Q: What does r2SCAN+rVV10 with HSE06 band edges give for orthorhombic strontium zinc oxide (100) covered by cubic aluminum arsenide (110)?
A: The valence band discontinuity ΔE_v (positive if higher in the film) is 0.600 eV and the conduction band discontinuity ΔE_c (positive if higher in the film) is -1.28 eV.

Task: estimate the r2SCAN+rVV10 with HSE06 band edges result for trigonal CaMg2Sb2(0001) covered by tetragonal digallium pentatelluride (100).
Answer: valence band discontinuity ΔE_v (positive if higher in the film) -1.49 eV and conduction band discontinuity ΔE_c (positive if higher in the film) -1.17 eV

Task: estimate the r2SCAN+rVV10 with HSE06 band edges result for rhombohedral bismuth telluride (0001) covered by rhombohedral ferric oxide (0001).
Answer: valence band discontinuity ΔE_v (positive if higher in the film) -0.690 eV and conduction band discontinuity ΔE_c (positive if higher in the film) 2.49 eV

Q: What does r2SCAN+rVV10 with HSE06 band edges give for cubic zinc selenide (110) covered by orthorhombic molybdenum trioxide (100)?
A: The valence band discontinuity ΔE_v (positive if higher in the film) is -2.97 eV and the conduction band discontinuity ΔE_c (positive if higher in the film) is -2.11 eV.

Q: What does r2SCAN+rVV10 with HSE06 band edges give for tetragonal zinc phosphide (001) covered by cubic barium oxide (100)?
A: The valence band discontinuity ΔE_v (positive if higher in the film) is -3.07 eV and the conduction band discontinuity ΔE_c (positive if higher in the film) is -1.01 eV.

Task: estimate the r2SCAN+rVV10 with HSE06 band edges result for paraelectric barium aluminate (0001) covered by orthorhombic aluminum tetraoxycarbide (110).
Answer: valence band discontinuity ΔE_v (positive if higher in the film) 0.472 eV and conduction band discontinuity ΔE_c (positive if higher in the film) 0.0463 eV

Q: What does r2SCAN+rVV10 with HSE06 band edges give for Fm-3m CaF2(111) on P-3m1 La2O3(0001)?
A: The valence band discontinuity ΔE_v (positive if higher in the film) is -2.53 eV and the conduction band discontinuity ΔE_c (positive if higher in the film) is 1.69 eV.

Task: estimate the r2SCAN+rVV10 with HSE06 band edges result for cubic manganese sulfide (100) covered by trigonal SrMg2N2(10-11).
Answer: valence band discontinuity ΔE_v (positive if higher in the film) 0.0889 eV and conduction band discontinuity ΔE_c (positive if higher in the film) 0.215 eV

Q: What does r2SCAN+rVV10 with HSE06 band edges give for P42/mnm ZnF2(100) on Fm-3m RbCl(100)?
A: The valence band discontinuity ΔE_v (positive if higher in the film) is -0.975 eV and the conduction band discontinuity ΔE_c (positive if higher in the film) is -1.11 eV.

Task: estimate the r2SCAN+rVV10 with HSE06 band edges result for rock-salt magnesium oxide (100) covered by tetragonal neodymium oxybromide (001) (remark: 4f levels left out).
Answer: valence band discontinuity ΔE_v (positive if higher in the film) -1.73 eV and conduction band discontinuity ΔE_c (positive if higher in the film) -2.93 eV

Q: What does r2SCAN+rVV10 with HSE06 band edges give for tetragonal strontium disulfide (001) covered by cubic strontium selenide (100)?
A: The valence band discontinuity ΔE_v (positive if higher in the film) is 1.35 eV and the conduction band discontinuity ΔE_c (positive if higher in the film) is 1.92 eV.

Q: What does r2SCAN+rVV10 with HSE06 band edges give for titanium dioxide (110) [P42/mnm] covered by β-PbF2(110)?
A: The valence band discontinuity ΔE_v (positive if higher in the film) is -0.834 eV and the conduction band discontinuity ΔE_c (positive if higher in the film) is 1.22 eV.

Task: estimate the r2SCAN+rVV10 with HSE06 band edges result for P-3m1 La2O2S(0001) on P63/mmc MoTe2(0001).
Answer: valence band discontinuity ΔE_v (positive if higher in the film) -0.548 eV and conduction band discontinuity ΔE_c (positive if higher in the film) 2.33 eV

Q: What does r2SCAN+rVV10 with HSE06 band edges give for cubic strontium sulfide (100) covered by hexagonal aluminum nitride (10-10)?
A: The valence band discontinuity ΔE_v (positive if higher in the film) is -0.411 eV and the conduction band discontinuity ΔE_c (positive if higher in the film) is 1.82 eV.

Task: estimate the r2SCAN+rVV10 with HSE06 band edges result for cubic boron arsenide (111)B covered by cubic carbon(111).
Answer: valence band discontinuity ΔE_v (positive if higher in the film) -1.22 eV and conduction band discontinuity ΔE_c (positive if higher in the film) 2.33 eV

Q: What does r2SCAN+rVV10 with HSE06 band edges give for cubic gallium arsenide (111)B covered by cubic germanium telluride (111), lattice match 3?
A: The valence band discontinuity ΔE_v (positive if higher in the film) is 0.250 eV and the conduction band discontinuity ΔE_c (positive if higher in the film) is -0.774 eV.

Q: What does r2SCAN+rVV10 with HSE06 band edges give for indium monoselenide (0001) [P63/mmc] covered by hexagonal lithium phosphide (0001)?
A: The valence band discontinuity ΔE_v (positive if higher in the film) is 1.26 eV and the conduction band discontinuity ΔE_c (positive if higher in the film) is 1.42 eV.

Task: estimate the r2SCAN+rVV10 with HSE06 band edges result for hexagonal barium nickelate (10-10) covered by tetragonal zinc fluoride (101).
Answer: valence band discontinuity ΔE_v (positive if higher in the film) -2.22 eV and conduction band discontinuity ΔE_c (positive if higher in the film) 0.737 eV

Task: estimate the r2SCAN+rVV10 with HSE06 band edges result for orthorhombic lead zirconate (001) covered by tetragonal PZT 50/50 (110) [perovskite (100)].
Answer: valence band discontinuity ΔE_v (positive if higher in the film) 0.104 eV

Q: What does r2SCAN+rVV10 with HSE06 band edges give for P-3m1 Ge2Sb2Te5(0001) on R-3m Sb2Te3(0001)?
A: The valence band discontinuity ΔE_v (positive if higher in the film) is 0.0658 eV and the conduction band discontinuity ΔE_c (positive if higher in the film) is 0.187 eV.

Task: estimate the r2SCAN+rVV10 with HSE06 band edges result for tetragonal silver gallium sulfide (101) covered by cubic zinc gallate (100).
Answer: valence band discontinuity ΔE_v (positive if higher in the film) -2.12 eV and conduction band discontinuity ΔE_c (positive if higher in the film) 0.0316 eV

Q: What does r2SCAN+rVV10 with HSE06 band edges give for cubic sodium sulfide (110) covered by cubic potassium oxide (110), lattice match 3?
A: The valence band discontinuity ΔE_v (positive if higher in the film) is 0.0983 eV and the conduction band discontinuity ΔE_c (positive if higher in the film) is -0.272 eV.

Task: estimate the r2SCAN+rVV10 with HSE06 band edges result for tetragonal barium titanate (110) covered by monoclinic titanium trisulfide (001).
Answer: valence band discontinuity ΔE_v (positive if higher in the film) 1.01 eV and conduction band discontinuity ΔE_c (positive if higher in the film) -1.19 eV

Task: estimate the r2SCAN+rVV10 with HSE06 band edges result for TiSi2-type RuAl2(111) covered by cubic zinc selenide (110), lattice match 3.
Answer: valence band discontinuity ΔE_v (positive if higher in the film) -1.81 eV and conduction band discontinuity ΔE_c (positive if higher in the film) -0.0664 eV

Q: What does r2SCAN+rVV10 with HSE06 band edges give for cubic ruthenium disulfide (100) covered by cubic SiGe(110)?
A: The valence band discontinuity ΔE_v (positive if higher in the film) is 1.44 eV and the conduction band discontinuity ΔE_c (positive if higher in the film) is 0.698 eV.

Q: What does r2SCAN+rVV10 with HSE06 band edges give for zircon-type zirconium silicate (100) covered by tetragonal copper indium diselenide (101)?
A: The valence band discontinuity ΔE_v (positive if higher in the film) is 3.58 eV and the conduction band discontinuity ΔE_c (positive if higher in the film) is -2.17 eV.

Q: What does r2SCAN+rVV10 with HSE06 band edges give for tetragonal silver indium selenide (101) covered by tetragonal magnesium fluoride (110)?
A: The valence band discontinuity ΔE_v (positive if higher in the film) is -5.59 eV and the conduction band discontinuity ΔE_c (positive if higher in the film) is 3.16 eV.

Q: What does r2SCAN+rVV10 with HSE06 band edges give for Cmc21 Si2N2O(110) on R-3m Bi2Se3(0001)?
A: The valence band discontinuity ΔE_v (positive if higher in the film) is -0.625 eV and the conduction band discontinuity ΔE_c (positive if higher in the film) is 5.80 eV.

Q: What does r2SCAN+rVV10 with HSE06 band edges give for I4/mcm KN3(001) on Pm-3m BaSnO3(100)?
A: The valence band discontinuity ΔE_v (positive if higher in the film) is 1.64 eV and the conduction band discontinuity ΔE_c (positive if higher in the film) is 4.58 eV.

Q: What does r2SCAN+rVV10 with HSE06 band edges give for cubic silicon(110) covered by orthorhombic Ca3SiO(100)?
A: The valence band discontinuity ΔE_v (positive if higher in the film) is 0.787 eV and the conduction band discontinuity ΔE_c (positive if higher in the film) is 0.225 eV.

Q: What does r2SCAN+rVV10 with HSE06 band edges give for scheelite calcium tungstate (001) covered by cubic beryllium selenide (110), lattice match 2?
A: The valence band discontinuity ΔE_v (positive if higher in the film) is 3.66 eV and the conduction band discontinuity ΔE_c (positive if higher in the film) is 1.41 eV.

Q: What does r2SCAN+rVV10 with HSE06 band edges give for orthorhombic AlInN2(100) [wurtzite (11-20)] covered by tetragonal Ba2OTe(001)?
A: The valence band discontinuity ΔE_v (positive if higher in the film) is 0.260 eV and the conduction band discontinuity ΔE_c (positive if higher in the film) is 0.161 eV.